1. hcp iron (P6$_{3}$/mmc): revPBE (remark: doubtful) density of states N(E) averaged over approximately E$_{F}$ ± 0.4 eV 1.336 states/eV per atom
2. C7 Hf6 Ta1 (C2/m), point defect B$_\text{C}$ (site 3 of 4), dopant: B, 14.3%: PBEsol density of states N(E) averaged over approximately E$_{F}$ ± 0.4 eV 0.178 states/eV per atom
3. C15 MgCu$_{2}$, neutral point defect Va$_\text{Mg}$, calculated in a cell of 24 atoms: PBE density of states N(E) averaged over approximately E$_{F}$ ± 0.4 eV 0.362 states/eV per atom
4. Ge1 S1 Se1 (P3m1), neutral point defect S$_\text{i}$, calculated in a cell of 24 atoms: rev-vdW-DF2 (remark: doubtful) density of states N(E) averaged over approximately E$_{F}$ ± 0.4 eV 0.253 states/eV per atom